K2MoO3S (C2/m) by r2SCAN+rVV10 (remark: without LO-TO splitting) -> highest Γ-point phonon frequency 905 1/cm
orthorhombic Nb₂TiSr₃O₁₀ (Cmcm) by r²SCAN (remark: without LO-TO splitting) -> highest Γ-point phonon frequency 845 1/cm
triclinic WLi₄O₅ (P1̄) by HSE (remark: without LO-TO splitting) -> highest Γ-point phonon frequency 862 1/cm
tetragonal SrLiN (P4₂/mmc) by r²SCAN (remark: without LO-TO splitting) -> highest Γ-point phonon frequency 593 1/cm
tetragonal LiNaCl₂ (P4/mmm) by r²SCAN (remark: without LO-TO splitting) -> highest Γ-point phonon frequency 246 1/cm
tetragonal InTlK₂Te₄ (I4̄2m) by GGA-PBEsol (remark: without LO-TO splitting) -> highest Γ-point phonon frequency 169 1/cm
RbLu2F7 (I-4m2) by r²SCAN (remark: without LO-TO splitting) -> highest Γ-point phonon frequency 544 1/cm
tetragonal AlCuBr₄ (P4̄2c) by r²SCAN (remark: without LO-TO splitting) -> highest Γ-point phonon frequency 407 1/cm
trigonal MgBaAsH (P3m1) by r²SCAN (remark: without LO-TO splitting) -> highest Γ-point phonon frequency 998 1/cm
Al2SnO(BO3)2 (R-3) by r2SCAN+rVV10 (remark: without LO-TO splitting) -> highest Γ-point phonon frequency 1284 1/cm
SrHfN2 (P4/nmm) by r²SCAN (remark: without LO-TO splitting) -> highest Γ-point phonon frequency 743 1/cm
cubic ZrLiKF₆ (F4̄3m) by r²SCAN (remark: without LO-TO splitting) -> highest Γ-point phonon frequency 600 1/cm
orthorhombic PtGeSe (Pca2₁) by r²SCAN (remark: without LO-TO splitting) -> highest Γ-point phonon frequency 260 1/cm
monoclinic ScCN₂F (C2/m) by HSE (remark: without LO-TO splitting) -> highest Γ-point phonon frequency 2104 1/cm
monoclinic Ti₃Nd₂O₉ (C2/m) by r²SCAN (remark: without LO-TO splitting) -> highest Γ-point phonon frequency 948 1/cm
monoclinic CaP₂O₆ (C2/m) by r²SCAN (remark: without LO-TO splitting) -> highest Γ-point phonon frequency 1328 1/cm
rhombohedral Sr₂NCl (R3̄m) by r²SCAN (remark: without LO-TO splitting) -> highest Γ-point phonon frequency 393 1/cm
rhombohedral Sr₂Tl₂O₃ (R3̄m) by r²SCAN (remark: without LO-TO splitting) -> highest Γ-point phonon frequency 435 1/cm
orthorhombic Zn₂TeO₃Br₂ (Pccn) by r2SCAN+rVV10 (remark: without LO-TO splitting) -> highest Γ-point phonon frequency 788 1/cm
CdGeO3 ilmenite (R-3) by r²SCAN (remark: without LO-TO splitting) -> highest Γ-point phonon frequency 704 1/cm
orthorhombic AuNaSe (Cmcm) by r²SCAN (remark: without LO-TO splitting) -> highest Γ-point phonon frequency 228 1/cm
rhombohedral LuCsO₂ (R32) by r²SCAN (remark: without LO-TO splitting) -> highest Γ-point phonon frequency 733 1/cm
rhombohedral In₃Lu₃GeF₂₂ (R3̄) by r²SCAN (remark: without LO-TO splitting) -> highest Γ-point phonon frequency 657 1/cm
defect chalcopyrite Al₂ZnSe₄ by r²SCAN (remark: without LO-TO splitting) -> highest Γ-point phonon frequency 378 1/cm